Calculated properties

Within r2SCAN-D4//ωB97X-D3(BJ), gaseous BMe2(Me-amd) (name: (N,N'-dimethylacetamidinato)dimethylborane) (remark: not checked against measurements; the ion is at best metastable) is found to have an anion vertical detachment energy of 0.54 eV.
Within DFT (r2SCAN), S substituting for Si at the coincidence interface of tetragonal MoSi₂(110) with TiN(001) (A = 1.06 nm² per solute, coincidence lattice of 6:12 surface meshes, azimuthal rotation 1.7°, TiN strained by 2.7% and -3.8%) (remark: not checked against measurements; an idealized interface, with no sites tried inside the TiN) is found to have a segregation energy from a substitutional site in bulk MoSi2 (negative if bound) (most stable site) of -1.58 eV.
SiH₃N(CH₃)₂/Ti₅Si₃(0001) with mixed Si/Ti termination was studied in optB88-vdW//rev-vdW-DF2 (remark: the same calculation in rev-vdW-DF2 missed its lab check; the program warned about an electronic state), where its adsorption energy (negative if bound) equals -2.97 eV and its formation energy (against CH4(g), NH3(g), SiH4(g) and H2(g)) equals -1.39 eV.
Within r2SCAN+rVV10, Mn at the coincidence interface of Cu(111) with two sheets of 2H-MoS2 (solute substitution for Cu at a distance of 1.1 Å from the interface plane, one solute per 1.04 nm², 19:12 surface-cell coincidence, 6.6° rotation, strain on MoS₂ -0.2% and -0.2%) (remark: not checked against measurements; an idealized interface, with no sites tried inside the MoS2) is found to have a segregation energy from a substitutional site in bulk Cu (negative if bound) of 0.03 eV.
gaseous SiCl2(NCMe) (name: (acetonitrile)dichlorosilicon) was studied in binary-encounter-Bethe (BEB) theory on G0W0 levels//ωB97X-D3(BJ) (remark: not checked against measurements), where its electron energy at the peak of the ionization cross section equals 66 eV.
Within DD-PBE0 on r2SCAN geometries, an extra Ti atom in amorphous HfO2 (mean over cells' lowest sites) (remark: not checked against measurements; a learned potential made the glass) is found to have a transition level above valence band (+4/+3) of 3.64 eV.
A Zn atom (bonded to 3 O; to 4 O without the defect; 2.57 Å from the defect) at an O vacancy (charge +2; the missing O was bonded to 1 Ga and 3 Zn; nearest metals Ga at 2.1 Å, Zn at 2.4 Å, Zn at 2.4 Å, Zn at 2.6 Å and Zn at 3.3 Å) in amorphous gallium zinc oxide with an atomic Ga:Zn ratio of 1:2 was studied in DFT (r2SCAN) (remark: not checked against measurements; a learned potential made the glass; includes a lasting rearrangement of the glass; without the cell's charged background, about 0.2 eV higher per unit of positive charge; with the core hole its sign may differ), where its initial-state Zn 1s binding-energy shift (relative to its element's mean in the defect-free film) equals 0.58 eV and its initial-state Zn 1s binding-energy shift (relative to the same atom without the defect) equals 0.34 eV.
Within DD-r2SCAN, the Ta–vacancy complex (Ta_{Sn}–V_{Sn}) in rutile SnO₂ (No. 136) (lowest-energy configuration for each charge state) (remark: not checked against measurements) is found to have a relaxation volume (charge -3, Fermi level at the valence band top) of 7.5 Å³, a relaxation volume (charge -3, Fermi level at the conduction band bottom) of -18.3 Å³, a slope of the formation energy with tensile biaxial strain in the (001) plane (charge -3, Fermi level at the valence band top) of -196 meV/% and a slope of the formation energy with tensile strain under uniaxial stress along [100] (charge -3, Fermi level at the valence band top) of -39 meV/%.
Within r2SCAN+rVV10, the reaction O-H* + (O)2Zr(NEtMe)2* → (O)3Zr(NEtMe)* + HNEtMe (later ligand exchange; following O-H* + Zr(NEtMe)4 → O-Zr(NEtMe)3* + HNEtMe and then O-H* + O-Zr(NEtMe)3* → (O)2Zr(NEtMe)2* + HNEtMe; the grafted Zr is bonded to two O of the surface) on amorphous SiO2 with 4.1 OH per nm² (1.45 nm² cell) (remark: may be largely strain; one patch of a glass that a learned potential made) is found to have a highest occupied level of the slab (after the step, with any gaseous product gone, relative to vacuum) of -5.87 eV, a lowest unoccupied level of the slab (after the step, with any gaseous product gone, relative to vacuum) of -1.77 eV and a change in the cell's outward dipole (after the step, with any gaseous product gone, from the surface before the step) of 0.07 e Å.
Within HSE06//r2SCAN+rVV10, 4H-SiC(000-1), with one H on each top C atom, after replacing 1.0 H per nm² by Cl (0.98 nm² cell) (remark: on the hexagonally stacked one of this polytype's two terraces; r2SCAN+rVV10 missed its lab check on level shifts) is found to have a highest occupied level of the slab's upper half (relative to vacuum) of -4.94 eV and a lowest unoccupied level of the slab's upper half (relative to vacuum) of -1.50 eV.
diffusion of the O interstitial or interstitialcy along the (10-13) twin boundary in WC-type TaN was studied in DFT (r2SCAN) (remark: not checked against measurements), where its migration barrier (along [1-210]) equals 1.91 eV, its migration barrier (along [30-3-2]) equals 4.82 eV, its migration barrier in the easiest direction minus the bulk's equals -2.34 eV and its migration barrier in the easiest direction minus the bulk's, plus the segregation energy equals -5.62 eV.
heavily Cd-doped 4H-SiC (P6_3mc) with 6.25% substitution on the Si sublattice (3.0×10²¹ cm⁻³) (dopants: neutral and periodic, site: hexagonal, neighbors: 4 C, lattice: undoped r2SCAN, site symmetry: 3m, SOC: off) was studied in TASK on r2SCAN geometries (remark: not checked against measurements), where its computed band gap of the undoped host equals 2.955 eV.
Within r2SCAN+rVV10//rev-vdW-DF2, the surface reaction SiH₃CH₃* → SiH₂CH₃* + H* on the silicon-terminated (111) face of C54-phase TiSi₂ at an initial C₆H₆ coverage of 1.7 per nm² (A = 1.82 nm²) (remark: the same calculation in rev-vdW-DF2 missed its lab check on clean surfaces' barriers; any barrier to entering the layer is left out) is found to have an energy of the transition state relative to the gas-phase reactant of -0.43 eV.
Within transition-state theory on RPBE//r2SCAN+rVV10, the etch step CH3F(g) → CH (on 2 Al and 2 Ru) + F (on 1 Al) + 2 H (each on 1 Al and 2 Ru) (CH3F breaking its C-F bond) on clean RuAl(110) surface (cell area 1.00 nm²) (remark: not checked against measurements; its electronic state is in doubt; other bonds change too; r2SCAN+rVV10's magnetism here may be an artefact; the saddle may be that of another motion) is found to have a log10 of the rate of crossing the barrier in s⁻¹ (from the gas at 1 Torr, per free site, 25 °C) of -8.7, a log10 of the rate of crossing the barrier in s⁻¹ (from the gas at 1 Torr, per free site, 250 °C) of -3.8 and a log10 of the rate of crossing the barrier in s⁻¹ (from the gas at 1 Torr, per free site, 600 °C) of -0.9.
Within DFT (r2SCAN), TaLiO₃ (No. 161) (LiNbO₃-type, equibiaxial tensile strain in the (112̄0) plane, relaxed along the plane normal) (remark: past the first instability in r2SCAN) is found to have a strain energy (at 16.5% biaxial strain) of 288.1 meV/atom, a strain energy (at 17% biaxial strain) of 299.7 meV/atom and a strain energy (at 18% biaxial strain) of 320.4 meV/atom.
Within r2SCAN+rVV10, a ferroelectric o-phase (Pca21) HfO₂ (001) layer between two grounded Ta-terminated TaN (111) contacts (abrupt monodomain MFM stack, ferroelectric of 8 cation layers, rs-TaN strained to its lattice, P with respect to cubic fluorite) (remark: this method missed its lab check; an electrode reconstructed; includes any change in the interface's bonding) is found to have a change in the electron barrier on polarization switching (pointing away from the electrode minus toward it) of -0.85 eV and an effective screening length of -0.060 Å.
The reaction O-H* + O-GaEt2* → (O)2GaEt* + C2H6 (later ligand exchange; following O-H* + GaEt3 → O-GaEt2* + C2H6; the grafted Ga is bonded to two O of the surface) on amorphous InGaZnO4 with 6.9 OH per nm² (1.16 nm² cell) was studied in ωB97M-V//r2SCAN+rVV10 (remark: not checked against measurements; one patch of a glass that a learned potential made), where its reaction energy (to the separated products) equals 0.15 eV and its reaction energy (to the adsorbed products, before desorption) equals 0.94 eV.
Within hybrid DFT (HSE06), the F–N complex (F_{O}–N_{O}) in hexagonal La₂O₃ (No. 164) (charge -1, spin 1/2, on the O site with 6 La at a mean 2.73 Å and the O site with 4 La at a mean 2.39 Å, about Cs symmetry, nucleus: La with 7 O at 2.36 to 2.90 Å, with the most spin, mean of 2 alike) (remark: this charge is never the stable one; the defect's images may have set the spin's place) is found to have a net spin on the atom (in its Voronoi cell) of 0.103 electrons, a net s spin on the atom (in its PAW sphere) of 0.001 electrons, a net p spin on the atom (in its PAW sphere) of 0.004 electrons, a net d spin on the atom (in its PAW sphere) of 0.045 electrons and a net f spin on the atom (in its PAW sphere) of 0.011 electrons.
Within RPBE, AlSb (No. 216) ((111)[11̄0] shear loading, all other σij = 0) (remark: not checked against measurements) is found to have an engineering shear strain at the peak stress of 28 %.
Within LAK on r2SCAN geometries, ZnTe (F-43m) with 6.25% of the Zn atoms replaced by Li (1.1×10²¹ cm⁻³) (without spin-orbit coupling, r2SCAN+rVV10 cell size and shape kept as before doping, periodically spaced neutral dopants) (remark: not checked against measurements) is found to have a shift of the valence band edge on doping (aligned at the host's cores) of 0.075 eV, a spectral weight kept by the valence band edge of 98 %, a share of the valence band edge on Li of 0.5 %, a shift of the conduction band edge on doping (aligned at the host's cores) of 0.152 eV, a spectral weight kept by the conduction band edge of 91 % and a share of the conduction band edge on Li of 0.2 %.
Mn at the Ru(0001)/TiN(001) coincidence interface (A = 1.01 nm² per solute, coincidence lattice of 16:11 surface meshes, azimuthal rotation 4.3°, TiN strained by 3.1% and -0.2%) was studied in DFT (PBEsol) (remark: the same calculation in r2SCAN missed its lab check; an idealized interface, with no sites tried inside the TiN), where its Rice-Wang change in the work of separation per solute atom (negative if embrittling) (solute on the Ru fracture surface) equals 0.15 eV.
Within r2SCAN ΔSCF, a Ga atom (neighbours O at 1.82, 1.86, 1.86 and 1.90 Å; nearest metal Ga at 2.90 Å; 3.57 Å from the defect) at interstitial H (charge +1; as a hydroxyl; nearest metals In at 2.5 Å, Ga at 2.6 Å, In at 2.6 Å, Ga at 2.8 Å and In at 2.8 Å) in amorphous indium gallium oxide with an atomic In:Ga ratio of 2:1 (remark: not checked against measurements; a learned potential made the glass; without the cell's charged background, about 0.2 eV higher per unit of positive charge) is found to have a core-level Ga 2p binding-energy shift (relative to its element's mean in the defect-free film) of 0.20 eV.
An In atom (bonded to 4 O; to 5 O without the defect; 2.38 Å from the defect) at an O vacancy (charge +2; the missing O was bonded to 3 In and 1 Ga; nearest metals In at 2.4 Å, In at 2.4 Å, Ga at 2.5 Å, In at 2.6 Å and Ga at 3.1 Å) in amorphous indium gallium oxide with an atomic In:Ga ratio of 1:1 was studied in LAK on r2SCAN geometries (remark: such values missed their lab check, which had only other elements; a learned potential made the glass; includes a lasting rearrangement of the glass), where its quadrupole coupling C_Q of ¹¹⁵In equals 262 MHz.
Within RPBE//rev-vdW-DF2, the reaction Al(CH3CH(CH2)CH3)3Br* + ZrBr3* → Al(CH3CH(CH2)CH3)2Br* + Zr(CH3CH(CH2)CH3)Br3* on Al-terminated D023-ZrAl3(110) (remark: this method puts whole depositions too far uphill) is found to have a reaction energy (each species adsorbed separately) of -0.35 eV.